Density: calculated and measured

orthorhombic PdSi
- calculated, LDA: 7.821 g/cm³
- calculated, PBEsol: 7.68 g/cm³
- calculated, PBE: 7.42 g/cm³
- calculated, r2SCAN+rVV10: 7.63 g/cm³
- calculated, r2SCAN: 7.56 g/cm³
- measured: 7.69 g/cm³
- measured: 7.693 g/cm³ (MnP type, X-ray density)

B-type Sm2O3
- calculated, PBEsol: 7.89 g/cm³
- calculated, r2SCANh: 7.78 g/cm³
- calculated, r2SCAN: 7.74 g/cm³
- calculated, PBE: 7.59 g/cm³
- calculated, HSE06: 7.76 g/cm³
- measured: 7.43 g/cm³ (monoclinic)
- measured: 7.68 g/cm³ (monoclinic)
- measured: 7.74 g/cm³ (B, monoclinic)

hilgardite-type Eu2B5O9Cl
- calculated, r2SCAN: 4.27 g/cm³
- measured: 4.3 g/cm³ (single crystal, measured density)

EuB6 (Pm-3m)
- calculated, r2SCAN: 5.03 g/cm³
- calculated, PBEsol: 5.124 g/cm³
- calculated, PBE: 5.02 g/cm³
- measured: 4.91 g/cm³ (300 K, pycnometric)
- measured: 4.94 g/cm³ (300 K, pycnometric)
- measured: 4.99 g/cm³ (cubic)
- measured: 4.89 g/cm³ (CaB6 type, neutron powder diffraction)

KCd4V3O12 (Cc)
- calculated, r2SCAN: 4.94 g/cm³
- measured: 4.95 g/cm³ (distorted scheelite type, single crystal)

ThBe13 (Fm-3c)
- calculated, r2SCAN: 4.18 g/cm³
- measured: 4.1 g/cm³ (given as specific gravity)
- measured: 4.169 g/cm³ (X-ray density)

Fe3(PO4)2(OH)3 (Pbcn)
- calculated, r2SCAN+U: 3.62 g/cm³
- measured: 3.31 g/cm³ (kryzhanovskite)
- measured: 3.35 g/cm³ (kryzhanovskite, calculated from X-ray cell)

half-Heusler TiNiSn (F-43m)
- calculated, r2SCAN: 7.27 g/cm³
- calculated, PBEsol: 7.402 g/cm³
- calculated, r2SCAN+rVV10: 7.33 g/cm³
- calculated, PBE: 7.108 g/cm³
- calculated, HSE06: 7.35 g/cm³
- measured: 7.14 g/cm³ (AgAsMg type, powder, X-ray density)

α-quartz GeO2 (P3221)
- calculated, r2SCAN: 4.257 g/cm³
- calculated, PBEsol: 4.251 g/cm³
- calculated, LDA: 4.476 g/cm³
- calculated, PBE: 4.031 g/cm³
- calculated, r2SCAN+rVV10: 4.39 g/cm³
- calculated, HSE06: 4.11 g/cm³
- measured: 4.28 g/cm³ (hexagonal quartz-like)
- measured: 4.25 g/cm³ (hexagonal, 298 K)

petzite (Ag3AuTe2)
- calculated, r2SCAN: 8.98 g/cm³
- calculated, r2SCAN0: 8.9 g/cm³
- calculated, r2SCAN+rVV10: 9.25 g/cm³
- measured: 9.22 g/cm³ (petzite, X-ray density)
- measured: 8.925 g/cm³ (petzite, natural mineral, specific gravity)

DySBr (Pmmn)
- calculated, rVV10: 5.195 g/cm³
- calculated, r2SCAN+rVV10: 5.26 g/cm³
- calculated, r2SCAN+D4: 5.14 g/cm³
- measured: 5.24 g/cm³ (FeOCl type, X-ray density)

K2BaCr2O8 (R-3m)
- calculated, r2SCAN: 3.68 g/cm³
- measured: 3.63 g/cm³
- measured: 3.65 g/cm³ (from specific gravity)

UGeS (P4/nmm)
- calculated, PBEsol: 10.13 g/cm³
- calculated, r2SCAN: 8.97 g/cm³
- measured: 9.43 g/cm³ (tetragonal, X-ray density)

BaSe2 (C2/c)
- calculated, r2SCANh: 4.85 g/cm³
- calculated, r2SCAN+rVV10: 4.96 g/cm³
- calculated, PBEsol: 5.123 g/cm³
- calculated, PBE: 4.814 g/cm³
- calculated, LDA: 5.321 g/cm³
- calculated, r2SCAN: 4.84 g/cm³
- calculated, HSE06: 4.857 g/cm³
- measured: 4.94 g/cm³ (ThC2 type, X-ray diffraction)

hilgardite-4M (Ca2B5O9Cl·H2O)
- calculated, r2SCAN: 2.7 g/cm³
- measured: 2.71 g/cm³ (hilgardite)

ZnAs2 (P21/c)
- calculated, HSE06: 5.04 g/cm³
- calculated, r2SCAN+rVV10: 5.19 g/cm³
- calculated, r2SCAN: 5.12 g/cm³
- measured: 4.94 g/cm³ (monoclinic)
- measured: 5.08 g/cm³